Simulation summary

At the vdW-DF3-opt2 level, CsIF<sub>6</sub> (R-3) (biaxially strained by -1% in the (10-10) plane) shows a ΔE vs. the undeformed cell of 0.686 meV per atom and a half-trace of the in-plane stress tensor (compression negative) of -0.419 GPa.
At the PET-OMat-S (machine-learned potential) level, Pb3Sn2SeTe4 (R-3m) (+1.6% biaxial strain in the (11-20) plane, other dimensions held) shows a ΔE vs. the undeformed cell of 4.745 meV per atom and a half-trace of the in-plane stress tensor (compression negative) of 1.360 GPa.
According to PET-OMAD-S (machine-learned potential), In3AlAs2Sb2 (Pmm2) (+2% uniaxial strain along [010]) has a ΔE vs. the undeformed cell of 2.156 meV per atom and a uniaxial stress (tension positive) of 1.147 GPa.
At the GAM level, AlGa<sub>5</sub>P<sub>2</sub>As<sub>4</sub> (R3) (+1.2% uniaxial strain parallel to [1-100]) shows a ΔE vs. the undeformed cell of 1.044 meV per atom and a uniaxial stress (tension positive) of 1.329 GPa.
At the SevenNet-0 (machine-learned potential) level, cobalt nitride (Co<sub>8</sub>N) (Fm-3m) (sheared by +4.5% between the [001] and [110] axes) shows a ΔE vs. the undeformed cell of 5.167 meV per atom and a shear stress σ<sub>s</sub> of 3.539 GPa.
According to PET-OMat-S (machine-learned potential), ordered Sr<sub>0.5</sub>Ca<sub>0.5</sub>O (R-3m) ((11-20)-plane biaxial strain: -4.5%, cell clamped out of plane) has a ΔE vs. the undeformed cell of 51.01 meV per atom and a half-trace of the in-plane stress tensor (compression negative) of -12.62 GPa.
At the rigid-ion Morse (force field) level, ordered Sn<sub>0.5</sub>Si<sub>0.5</sub>O<sub>2</sub> (I-4) (-3.6% [100] uniaxial strain, lateral dimensions fixed) (remark: doubtful) shows a ΔE vs. the undeformed cell of 9.796 meV per atom and a uniaxial stress (tension positive) of -2.877 GPa.
At the r²SCAN level, Ga<sub>3</sub>PAs<sub>2</sub> (P3m1) (+1.5% uniaxial strain parallel to [0001]) shows a ΔE vs. the undeformed cell of 2.144 meV per atom and a uniaxial stress (tension positive) of 2.256 GPa.
According to LDA, Cd<sub>2</sub>PbSeTe<sub>2</sub> (Cm) (-0.75% uniaxial strain parallel to [010]) has a ΔE vs. the undeformed cell of 0.219 meV per atom and a uniaxial stress (tension positive) of -0.236 GPa.
At the r²SCAN+D3(BJ) level, SnHfS<sub>2</sub>Se<sub>2</sub> (P-3m1) (biaxially strained by -0.5% in the (0001) plane) shows a ΔE vs. the undeformed cell of 0.650 meV per atom and a half-trace of the in-plane stress tensor (compression negative) of -0.799 GPa.
At the r²SCAN level, GaBr2I (P63/mmc) (-0.5% biaxial strain in the (11-20) plane) shows a ΔE vs. the undeformed cell of 0.085 meV per atom and a half-trace of the in-plane stress tensor (compression negative) of -0.065 GPa.
According to GFN1-xTB (tight binding), zinc-blende BN (sheared by +0.75% between the [110] and [001] axes) has a ΔE vs. the undeformed cell of 0.443 meV per atom and a shear stress σ<sub>s</sub> of 3.249 GPa.
At the r²SCAN level, cadmium hafnium oxide (CdHfO<sub>3</sub>) (R-3) (biaxially strained by +2.4% in the (10-10) plane) shows a ΔE vs. the undeformed cell of 9.744 meV per atom and a half-trace of the in-plane stress tensor (compression negative) of 4.807 GPa.
According to PET-OMat-S+D3(BJ) (machine-learned potential), TeS<sub>2</sub> (R-3m) (+3.6% [11-20] uniaxial strain, lateral dimensions fixed) has a ΔE vs. the undeformed cell of 7.962 meV per atom and a uniaxial stress (tension positive) of 2.834 GPa.
At the PET-OMat-S (machine-learned potential) level, ordered Sn<sub>0.25</sub>Si<sub>0.25</sub>Ge<sub>0.5</sub> (P3m1) (biaxially strained by +1% in the (0001) plane) shows a ΔE vs. the undeformed cell of 2.112 meV per atom and a half-trace of the in-plane stress tensor (compression negative) of 1.295 GPa.
At the r²SCAN+D4 level, In<sub>6</sub>As<sub>5</sub>N (P31m) (biaxially strained by -0.5% in the (10-10) plane) shows a ΔE vs. the undeformed cell of 0.427 meV per atom and a half-trace of the in-plane stress tensor (compression negative) of -0.578 GPa.